- Sr5Se4Te in I4/m: PET-OMat-S (machine-learned potential) wavenumber of the lowest-lying optical phonon at the Brillouin zone centre (negative if imaginary) 62.48 cm-1